First-principles data

We ran r2SCAN+D3(BJ)-ATM on a neutral Ga monovacancy (4-fold site) in tetragonal Ga₂YZn₂ in P4/nmm, no. 129 (30-atom supercell) and found that its N(E) within ~0.4 eV of EF is 0.285 states/eV per atom.
We ran r2SCAN on N substituting for C (site 3 of 3) in Zr2Ta3C5 in C2/m (1 in 15) and found that its unit-cell parameter a is 5.571 Å, its cell parameter along the b axis is 3.216 Å, its cell parameter along the c axis is 13.30 Å, its average distance from the dopant site to its 6 nearest neighbors is 2.325 Å and its per-atom volume change ΔV/V0 is -0.013 %.
When monoclinic AuLa₂Si₂ in C2/m, no. 12 is calculated with PET-OMAD-S (machine-learned potential), the Hill shear modulus is 36.07 GPa, the E_VRH is 91.97 GPa, the highest Γ-point phonon frequency of the simulation cell is 399.2 cm^-1, the ν (Hill average) is 0.275, the polycrystalline longitudinal sound velocity is 3.912 km/s and the transverse sound velocity vt of the polycrystalline aggregate is 2.179 km/s.
When a (100) film of Ag8Cu (about 9 Å thick ({731} on the underlying cubic axes), with Zn for the outermost Ag) is calculated with WC, the N(E) within ~0.2 eV of EF is 0.264 states/eV per atom.
We ran DD-r2SCANH on Mg substituting for Na in K2NaInBr4 in P2/m (1 in 4) and found that its theoretical largest spacing between adjacent energy levels near the Fermi level is 3.594 eV, its theoretical energy separation between the highest filled and lowest empty states is 0.062 eV, its total spin moment per cell is 1 μB and its maximum local spin moment is 0.073 μB.
When the (110) tetragonal TaZn₄Zr₅ surface in P4/mmm, no. 123 (4.7 Å thin film) is calculated with HSE06, the theoretical VBM–CBM gap is 0.00 eV.
When the (110) tetragonal La₄Mg₃Sc surface in P4/mmm, no. 123 (8.2 Å thin film) is calculated with PET-OMat-S (machine-learned potential), the surface energy per unit area is 0.68 J/m².
When C incorporated on the O sublattice (site 2 of 2) in tetragonal Nb₄O₅ in P4₂/nmc, no. 137 (1/20 substitution) is calculated with r2SCAN, the N(E) within ~0.4 eV of EF is 0.361 states/eV per atom.
When Mn incorporated on the Pt sublattice (site 2 of 2) in tetragonal CoNi₄Pt₃ in P4/mmm, no. 123 (16.7% Mn doping) is calculated with rVV10, the N(E) within ~0.4 eV of EF is 1.308 states/eV per atom, the degree of spin polarisation around EF is -39.01 %, the total spin moment per cell is 13.76 μB and the maximum local spin moment is 3.444 μB.
We ran r2SCAN on tetragonal RuTi₂ in P4/mmm, no. 123 and found that its unit-cell parameter a is 3.068 Å and its cell parameter along the c axis is 9.771 Å.
When S incorporated on the Se sublattice (site 1 of 2) in monoclinic Ag₂Ga₂Se₃Te in C2, no. 5 (1/12 substitution) is calculated with LDA (remark: doubtful: it includes the strain energy of another functional's geometry), the substitution energy E_sub is -0.42 eV.
We ran SCAN+rVV10 on a neutral H monovacancy in rhombohedral Ba₄BrHN₂ in R-3m, no. 166 (32-atom supercell) and found that its total spin moment per cell is 1 μB and its maximum local spin moment is 0.034 μB.
When a neutral Na vacancy in RbNaO in P4/nmm (24-atom cell, from the pure elements) is calculated with PBEsol, the defect formation energy is 2.20 eV.
We ran r2SCAN on triclinic AlGaIn₂Se₆ in P1, no. 1 and found that its V/N is 27.5 A^3/atom.
When the (100) tetragonal Al₄Co₂CuRu surface in I4/mmm, no. 139 (9.8 Å thin film) is calculated with HSE03, the N(E) within ~0.2 eV of EF is 0.245 states/eV per atom, the degree of spin polarisation around EF is -0.23 % and the maximum local spin moment is 1.641 μB.
We ran PBEsol on the (001) monoclinic AuO surface in C2/c, no. 15 (10.2 Å thin film) and found that its vacuum work function is 5.92 eV.
We ran BEEF-vdW on tetragonal In₂Ir₂La in I4/mmm, no. 139 and found that its theoretical VBM–CBM gap is 0.00 eV.
We ran MACE-MPA-0 (machine-learned potential) on monoclinic Ag₃Al₃CoTi in P2, no. 3 and found that its Debye temperature ΘD from the average sound velocity is 232.1 K.
We ran r2SCAN on Ag incorporated on the Ca sublattice in infinite-layer CaCuO₂ (1/8 substitution) and found that its substitution energy E_sub is 6.71 eV.
When a neutral Ti monovacancy (13-fold site) in orthorhombic HfNTi₃ in Pmn2₁, no. 31 (30-atom supercell) is calculated with r2SCAN+SOC, the N(E) within ~0.4 eV of EF is 0.805 states/eV per atom.
We ran LAK on a neutral Pt-on-S antisite (site 3 of 6) in trigonal Nb₂Pt₃S₆Se₄ in P3m1, no. 156 (45-atom supercell) and found that its N(E) within ~0.4 eV of EF is 0.351 states/eV per atom.
When a neutral In vacancy in Y10In3Te3 in P-62m (32-atom cell, from the pure elements) is calculated with r2SCAN+D3(BJ)-ATM, the defect formation energy is 3.17 eV.
When monoclinic In₃Ir₄Sn₃ in P2/m, no. 10 is calculated with HISS, the N(E) within ~0.4 eV of EF is 0.248 states/eV per atom.
When the neutral S self-interstitial in tetragonal ordered Cd₀.₅Zn₀.₅S in P-4m2, no. 115 (32-atom supercell) is calculated with DD-RSH-CAM, the theoretical largest spacing between adjacent energy levels near the Fermi level is 2.752 eV and the theoretical energy separation between the highest filled and lowest empty states is 2.752 eV.